Simulation summary

HSE06 gives Fe substituting for Ir in Ba2Ir3O9 [I23] (1 in 6) (remark: doubtful: the cell isn't fully relaxed) a density of states N(E) averaged over approximately EF ± 0.4 eV of 0.037 states/eV per atom, a spin polarisation in the vicinity of the Fermi level of -65.43 %, a total spin moment per cell of 1 μB and a max. atomic spin moment ms of 3.936 μB.

r2SCAN gives a Ge-on-Fe substitution (Ge_Fe) (next to 8 Fe) in D03 Fe3Ga (16.7% Ge substitution) (remark: doubtful: this method may have relaxed the cell to another structure than the given one) a density of states N(E) averaged over approximately EF ± 0.4 eV of 0.654 states/eV per atom, a spin polarisation in the vicinity of the Fermi level of -50.90 %, a total spin moment per cell of 12.18 μB and a max. atomic spin moment ms of 2.796 μB.

HSE03+SOC gives a Pb-on-vanadium substitution (Pb_V) in VSi2 (vanadium disilicide) [No. 153] (1 in every 9 substituted) a density of states N(E) averaged over approximately EF ± 0.4 eV of 0.347 states/eV per atom.

r2SCAN gives a neutral Zr vacancy (next to 2 La and 10 Zr) in LaZr8 [I4/mmm] (27-atom cell) a density of states N(E) averaged over approximately EF ± 0.4 eV of 1.267 states/eV per atom.

r2SCAN gives a neutral O interstitial in Ta3S2 [I4/mmm] (25-atom cell) a density of states N(E) averaged over approximately EF ± 0.4 eV of 0.524 states/eV per atom.

PBEsol predicts that Zr2Pd9Zn [P4/mmm] has a density of states N(E) averaged over approximately EF ± 0.4 eV of 0.534 states/eV per atom.

TM gives F substituting for N in TiZrCN [R3m] (1 in 7) a density of states N(E) averaged over approximately EF ± 0.4 eV of 0.307 states/eV per atom.

HSE12s predicts that a P-on-As substitution (P_As) in lautite (CuAsS) (1 in every 16 substituted) has a density of states N(E) averaged over approximately EF ± 0.4 eV of 0.013 states/eV per atom.

PBEsol gives a vanadium-on-Hf substitution in Hf1 Ni1 P1 [No. 62] (1 in every 8 substituted) a density of states N(E) averaged over approximately EF ± 0.4 eV of 0.538 states/eV per atom.

HISS predicts that Zr substituting for Hf (next to 9 Au and 1 Pd) in Hf2PdAu3 [P4mm] (1 in 8) has a density of states N(E) averaged over approximately EF ± 0.4 eV of 0.182 states/eV per atom.

PBEsol predicts that a neutral Al interstitial (Al_i) in Al2 Sc1 Zr9 [No. 123] (cell size N_atoms = 24) has a density of states N(E) averaged over approximately EF ± 0.4 eV of 1.011 states/eV per atom.

HSE06 predicts that a neutral Al vacancy in Ca6Al2O [C2/m] (36-atom cell) has a density of states N(E) averaged over approximately EF ± 0.4 eV of 0.530 states/eV per atom.

optB88-vdW gives a Ta-on-Zr substitution (Ta_Zr) in In3 Ir2 Ti1 Zr2 [No. 38] (1 in every 6 substituted) a density of states N(E) averaged over approximately EF ± 0.4 eV of 0.496 states/eV per atom.

PBEsol gives a P-on-S substitution (P_S) (6-fold site) in Nb3 S4 [No. 176] (1 in every 16 substituted) a density of states N(E) averaged over approximately EF ± 0.4 eV of 0.409 states/eV per atom.

optPBE-vdW predicts that a neutral vacancy on the Rh sublattice (V_Rh) in Cu5 Rh2 [No. 2] (cell size N_atoms = 28) has a density of states N(E) averaged over approximately EF ± 0.4 eV of 0.877 states/eV per atom.

HSE06 predicts that a neutral C vacancy in Nb3AlC [Cmcm] (30-atom cell) has a density of states N(E) averaged over approximately EF ± 0.4 eV of 0.375 states/eV per atom.

LDA predicts that Mg2Pd3Sn2 [R3m] has a density of states N(E) averaged over approximately EF ± 0.4 eV of 0.382 states/eV per atom.

LDA predicts that Cu1 Mn1 Te2 [No. 115] has a density of states N(E) averaged over approximately EF ± 0.4 eV of 0.452 states/eV per atom, a spin polarisation in the vicinity of the Fermi level of 70.54 % and a max. atomic spin moment ms of 4.395 μB.

rev-vdW-DF2 predicts that an In-on-Ga substitution (In_Ga) in Ga1 Ru4 Zr3 [No. 166] (1 in every 4 substituted) has a density of states N(E) averaged over approximately EF ± 0.4 eV of 0.406 states/eV per atom.

BEEF-vdW gives Ca substituting for Ba in Ba2IrO4 [I4/mmm] (1 in 10) a density of states N(E) averaged over approximately EF ± 0.4 eV of 0.488 states/eV per atom.

r2SCAN predicts that an Y-on-Hf substitution (Y_Hf) in Hf2S (dihafnium sulfide) [No. 194] (1 in every 16 substituted) has a density of states N(E) averaged over approximately EF ± 0.4 eV of 0.356 states/eV per atom.

PBEsol gives an Au-on-Pt substitution (Au_Pt) (site 1 of 2) in D024 TiPt3 (1 in every 24 substituted) a density of states N(E) averaged over approximately EF ± 0.4 eV of 0.582 states/eV per atom.

r²SCAN+SOC predicts that neutral Pt on the Ga site (Pt_Ga) (5-fold site) in Ga3 La2 Pt4 Zn1 [No. 115] (cell size N_atoms = 30) has a density of states N(E) averaged over approximately EF ± 0.4 eV of 0.563 states/eV per atom.

MVS predicts that an Ir-on-Co substitution (Ir_Co) in Co1 Fe1 Si1 [No. 62] (12.5% Ir substitution) has a density of states N(E) averaged over approximately EF ± 0.4 eV of 0.758 states/eV per atom, a spin polarisation in the vicinity of the Fermi level of -56.13 %, a total spin moment per cell of 24.62 μB and a max. atomic spin moment ms of 2.651 μB.